tetragonal (P42/nmc) phase of Hf0.5Zr0.5O2 doped with La on 12.5% of cation sites, with 3.12% of the O sites vacant for charge compensation, clamped to the polar phase's (111) plane at +2% biaxial strain, in its own lowest orientation, one quasi-random Hf14Zr14La4O62 cell
functional: r2SCAN+rVV10
remark: the tetragonal cell is distorted, and is tetragonal only on average
mean net Bader charge of La: 2.16 e
mean net Bader charge of Hf: 2.73 e
mean net Bader charge of Zr: 2.68 e
mean net Bader charge of O: -1.36 e

Pca2₁ Hf0.5Zr0.5O2 with 6.25% La on cation sites, compensated by vacancies on 1.56% of O sites, clamped to the polar phase's (001) plane at +2% biaxial strain, in its own lowest orientation, one quasi-random Hf15Zr15La2O63 cell
functional: r2SCAN+rVV10
mean net Bader charge of La: 2.15 e
mean net Bader charge of Hf: 2.73 e
mean net Bader charge of Zr: 2.68 e
mean net Bader charge of O: -1.36 e